DFT results

tetragonal CSe2 (No. 136), at 2 GPa; mTASK (remark: doubtful); orientationally averaged effective hole mass (harmonic average) 0.719 m_e